Simulation summary

- PtCoGeSi3 (R3m): MACE-MPA-0 (machine-learned potential) Voigt–Reuss–Hill shear modulus 41.61 GPa, polycrystalline Young's modulus (Hill) 114.6 GPa, C11 197.3 GPa, C12 115.4 GPa, C13 137.8 GPa, C33 246.6 GPa